At the r²SCAN level, the Ag-Cu-In compound AgCuIn₄ (No. 69) shows a DOS within ~0.4 eV of EF of 0.337 states/eV per atom. At the LDA level, LaCuNiGe2 (Cmme) shows a DOS within ~0.4 eV of EF of 0.459 states/eV per atom. According to HSE12s, Zn substituting for Ta in 1T-TaS2 (P-3m1) (5.56% Zn) (remark: doubtful: the cells may differ in a second way, such as a distortion that only some of them made, so their differences needn't come from the stated change) has a DOS within ~0.4 eV of EF of 0.344 states/eV per atom. According to HSEsol, Cd on the Ga site (Cd_Ga) in Y-Pd-Ag-Ga compound Y₄PdAg₂Ga (No. 166) (1 in every 4 substituted) has a DOS within ~0.4 eV of EF of 0.512 states/eV per atom. At the r²SCAN level, the Fe-Pd-Au compound Fe₂Pd₆Au (No. 69) shows a DOS within ~0.4 eV of EF of 0.639 states/eV per atom, a spin polarization near the Fermi level of -52.94 % and a maximum local spin moment of 3.482 μ_B. According to r2SCAN+D3(BJ), a neutral Ag-on-Au antisite (13-fold site) in Au4Ag3Al (P4/mmm) (32-atom cell) has a DOS within ~0.4 eV of EF of 0.259 states/eV per atom. According to r²SCAN, the neutral Ag vacancy (V_Ag) in La-Ag-Zn compound La₅Ag₂Zn (No. 140) (32-atom host supercell) has a DOS within ~0.4 eV of EF of 1.153 states/eV per atom. At the LDA level, neutral Cm on the Pt site (Cm_Pt) in CmPt₂ (No. 227) (24-atom host supercell) shows a DOS within ~0.4 eV of EF of 0.735 states/eV per atom, a spin polarization near the Fermi level of -26.99 %, a total magnetic moment per cell of 61.72 μ_B and a maximum local spin moment of 6.574 μ_B. At the PBEsol level, Sc4Te4Se (C2/m) shows a DOS within ~0.4 eV of EF of 0.432 states/eV per atom. According to r2SCAN-L, the Ni-In compound NiIn₃ (No. 136) (remark: doubtful: the average over energy may be far from the value at the Fermi level itself, and can even change the other way) has a DOS within ~0.4 eV of EF of 0.481 states/eV per atom. According to r²SCAN, a neutral Ga vacancy in YGaAl2 (P4/mmm) (32-atom cell) has a DOS within ~0.4 eV of EF of 0.354 states/eV per atom. At the r²SCAN level, Ni on the Co site (Ni_Co) in cobalt copper fluoride CoCuF₆ (No. 148) (1 in every 4 substituted) (remark: doubtful: the cells may differ in a second way, such as a distortion that only some of them made, so their differences needn't come from the stated change) shows a DOS within ~0.4 eV of EF of 0.201 states/eV per atom and a spin polarization near the Fermi level of -24.65 %. According to SOGGA, neutral Co on the Sn site (Co_Sn) (6-fold site) in Co-Sn compound Co₃Sn₂ (No. 166) (30-atom host supercell) has a DOS within ~0.4 eV of EF of 1.402 states/eV per atom, a spin polarization near the Fermi level of -55.00 %, a total magnetic moment per cell of 19.22 μ_B and a maximum local spin moment of 1.865 μ_B. At the r2SCAN+D3(BJ) level, Er on the Zr site (Er_Zr) in zirconium titanium selenide ZrTiSe₄ (No. 10) (1 in every 4 substituted) shows a DOS within ~0.4 eV of EF of 0.210 states/eV per atom, a spin polarization near the Fermi level of 0.56 %, a total magnetic moment per cell of 2.932 μ_B and a maximum local spin moment of 2.900 μ_B. At the r2SCAN+SOC level, Sb on the As site (Sb_As) (site 1 of 2) in a sheet of As3 Se4 (1 in every 12 substituted) (remark: doubtful) shows a DOS within ~0.4 eV of EF of 0.361 states/eV per atom. According to HSE06, Cd on the Al site (Cd_Al) in gold copper aluminum sulfide AuCu₂AlS₄ (No. 121) (1 in every 4 substituted) has a DOS within ~0.4 eV of EF of 0.494 states/eV per atom. At the vdW-DF-cx level, the neutral Ti vacancy (V_Ti) (next to 4 C and 2 O) in C5 O3 Ti8 (No. 166) (32-atom host supercell) shows a DOS within ~0.4 eV of EF of 0.325 states/eV per atom. At the LDA level, Cd substituting for In (next to 4 Ga and 8 In) in In6GaBi (P4/mmm) (1 in 24) shows a DOS within ~0.4 eV of EF of 0.421 states/eV per atom. At the SG4 level, the neutral C vacancy (V_C) (site 2 of 3) in niobium titanium carbide NbTi₅C₆ (No. 164) (48-atom host supercell) shows a DOS within ~0.4 eV of EF of 0.250 states/eV per atom. At the LDA level, the palladium niobium sulfide PdNb₂S₆ (No. 12) shows a DOS within ~0.4 eV of EF of 0.176 states/eV per atom. At the optB86b-vdW level, Ag on the Ru site (Ag_Ru) in Ta-Mo-Ru-Pt compound TaMoRu₃Pt₃ (No. 187) (1 in every 9 substituted) shows a DOS within ~0.4 eV of EF of 0.646 states/eV per atom. According to HSE06, a neutral H interstitial defect (Hᵢ) in Cu-Zn-Ga compound Cu₆ZnGa (No. 187) (24-atom host supercell) has a DOS within ~0.4 eV of EF of 0.226 states/eV per atom. At the r²SCAN level, the titanium iron rhodium boride Ti₂FeRh₅B₂ (No. 127) shows a DOS within ~0.4 eV of EF of 0.648 states/eV per atom, a spin polarization near the Fermi level of -5.84 % and a maximum local spin moment of 3.389 μ_B. According to N12, the Zr-Mo-Zn compound Zr₃MoZn₂ (No. 65) has a DOS within ~0.4 eV of EF of 0.795 states/eV per atom. According to HSE06, the Mo-Ru compound Mo₃Ru (No. 223) has a DOS within ~0.4 eV of EF of 0.838 states/eV per atom. At the r2SCAN+D3(BJ) level, Mo on the Pd site (Mo_Pd) in hafnium palladium telluride HfPd₂Te₆ (No. 164) (1 in every 8 substituted) shows a DOS within ~0.4 eV of EF of 0.431 states/eV per atom. According to PBEsol, In on the Ti site (In_Ti) in anti-rutile dititanium nitride (1 in every 16 substituted) has a DOS within ~0.4 eV of EF of 0.547 states/eV per atom. According to PBEsol, neutral Si on the Zn site (Si_Zn) in calcium silver zinc silicide CaAgZnSi₂ (No. 119) (25-atom host supercell) has a DOS within ~0.4 eV of EF of 0.223 states/eV per atom. At the PBEsol level, Ta on the Sc site (Ta_Sc) in Sc-Rh-Pt compound ScRhPt₂ (No. 123) (1 in every 8 substituted) shows a DOS within ~0.4 eV of EF of 0.734 states/eV per atom. According to r2SCAN+SOC, W on the Bi site (W_Bi) (9-fold site) in barium bismuth oxide Ba₇Bi₃O₂ (No. 139) (1 in every 6 substituted) has a DOS within ~0.4 eV of EF of 0.335 states/eV per atom. At the PBEsol level, In substituting for Zn in Hf3Pd2CuZn3 (P-62m) (16.7% In) shows a DOS within ~0.4 eV of EF of 0.566 states/eV per atom. At the HSE06 level, the Sc-Fe-Ga compound ScFe₆Ga₆ (No. 12) shows a DOS within ~0.4 eV of EF of 0.353 states/eV per atom, a spin polarization near the Fermi level of -16.66 % and a maximum local spin moment of 2.889 μ_B.